With transition-state theory on r2SCAN+rVV10 (no better than guessing on published processes), we obtain for the initial uptake of Mo(C6H6)2 with no inhibitor on bare cubic TaN(100), distorted versus amorphous SiO2 with 4.1 OH per nm² (partial pressure of the precursor: 10 Pa) (remark: this method missed its lab check on sticking probabilities; first steps on ideal surfaces, not a film's selectivity; one patch of a glass that a learned potential made; the limits are for a further step that takes 1 s or no time; the slab has a lower form; this approach missed its lab check on selectivity; uptake on SiO2 may be too low; uptake on TaN(100) is rough) a lower limit of lg(r_TaN(100)/r_SiO2) at 150 °C of 4.4, a lower limit of lg(r_TaN(100)/r_SiO2) at 250 °C of 4.4, a lower limit of lg(r_TaN(100)/r_SiO2) at 350 °C of 4.4, an upper bound on log10(r_TaN(100)/r_SiO2) at 150 °C of 7.3, an upper bound on log10(r_TaN(100)/r_SiO2) at 250 °C of 9.4 and an upper bound on log10(r_TaN(100)/r_SiO2) at 350 °C of 10.7.